Q: What does PBEsol+D3(BJ) give for Cu2TlAlS4 in I-4 (remark: doubtful: it includes the strain energy of another functional's geometry)?
A: The formation energy is -0.57 eV atom⁻¹.

Task: estimate the DFT-r2SCAN result for Mg₅MnPt₆ in No. 71.
Answer: unit-cell edge length a 4.189 angstrom, b-axis lattice constant 7.009 angstrom and c-axis length 12.56 angstrom

Q: What does DFT-r2SCAN give for PtPdCu2 in Fm-3m?
A: The unit-cell edge length a is 5.972 angstrom, the volumetric mass density is 13.37 g/cm³, the mean NN distance is 2.586 angstrom and the shortest interatomic distance is 2.586 angstrom.

Task: estimate the PET-MAD-S 1.6 (machine-learned potential) result for Ag2Ga2Te3Se in Fmm2.
Answer: V/N 29.2 Å^3/atom

Task: estimate the WC result for Pt4Cu2InGa in I4/mmm.
Answer: V/N 14.6 Å^3/atom

Task: estimate the PBEsol+DMFT result for the Ru₂Co₃ (100) surface in No. 12 (t_film = 3.6 Å).
Answer: largest lasting magnetic moment of any d shell in the paramagnetic regime 1.336 Bohr magnetons, highest instantaneous on-site magnetic moment of the d electrons 1.807 Bohr magnetons and effective mass enhancement 3.071

Q: What does BEEF-vdW give for a neutral Y-on-Nb antisite in Y2Nb2C3 in P-1 (35-atom cell)?
A: The density of electronic states g(E) within roughly 0.4 eV on either side of the Fermi level is 0.462 states/eV per atom.

Q: What does TPSS give for WS₂O in No. 123 (remark: doubtful: it includes the strain energy of another functional's geometry)?
A: The formation energy referenced to the Pm3̄m phases of WO₃ and WS₃ is 8.438 meV per atom.

Task: estimate the MACE-MPA-0+D3(BJ) (machine-learned potential) result for a sheet of ZrS2I2 in C2/m (2 layers).
Answer: cleavage energy E_cl 0.26 J/m²

Q: What does DFT-r2SCAN give for a thin (101̄0)-oriented layer of CoNiGe (film thickness ~11 Å, plane indexed on the ordered lattice, Pt replacing the outermost Co atoms)?
A: The magnetization M is 0.29 Bohr magnetons per atom.

Q: What does DFT-r2SCAN give for La5Pb3Se in P63/mcm?
A: The density of electronic states g(E) within roughly 0.4 eV on either side of the Fermi level is 0.645 states/eV per atom.

Q: What does r2SCAN+SOC give for the (100) surface of LaSc2Ga2 in I4/mmm (8.8 Å film)?
A: The density of electronic states g(E) within roughly 0.2 eV on either side of the Fermi level is 1.049 states/eV per atom.

Task: estimate the DFT-r2SCAN result for sodium incorporated on the zirconium sublattice (8-fold site) in ZrNiCuAl in No. 187 (substitution level 1/8).
Answer: unit-cell edge length a 4.136 angstrom, c-axis length 8.070 angstrom, average distance from the dopant site to its 8 nearest neighbors 2.753 angstrom and ΔV_atom/V_atom 0.494 %

Task: estimate the r2SCAN+SOC result for the (11-20) surface of SrPdP in P63/mmc (10.2 Å film).
Answer: work function 3.60 eV

Q: What does vdW-DF-cx give for Rh3CuAl2 in P4/mmm?
A: The density of electronic states g(E) within roughly 0.4 eV on either side of the Fermi level is 0.592 states/eV per atom.

Q: What does DFT-PBEsol give for nitrogen incorporated on the oxygen sublattice (5-fold site) in Rb₃FeO₃ in No. 12 (substitution level 1/12)?
A: The net spin magnetisation per cell is 1 Bohr magnetons and the maximum spin magnetic moment on a single atom is 3.371 Bohr magnetons.